crystal, space group, system, method, remark, result
C, Fd-3m, "Mg on C's site next to a vacancy of C, charge -1, spin 3/2, about C2h symmetry, nucleus: C with 3 C at 1.50 to 1.51 Å and 1 Mg at 2.06 Å, 2.77 Å from the atom with the most spin, mean of 2 alike", DD-PBE0 on HSE06 geometries, the ground state is unsure, isotropic ¹³C hyperfine coupling a 27.5 MHz; axial ¹³C hyperfine coupling b (A∥ = a + 2b) 9.13 MHz; net spin on the atom (in its Voronoi cell) 0.238 electrons
4H-SiC, -, "Ti–Cl complex (Ti_Si–Cl_C), 4H polytype, charge +1, spin 1, on the quasi-cubic site of C and the quasi-cubic site of Si, about Cs symmetry, nucleus: C with 4 Si at 1.87 to 1.89 Å, 5.98 Å from the atom with the most spin", r2SCAN on HSE06 geometries, the ground state is unsure; in a test radical the isotropic part was over 25% off the all-electron value, isotropic ¹³C hyperfine coupling a 16.0 MHz; axial ¹³C hyperfine coupling b (A∥ = a + 2b) 0.78 MHz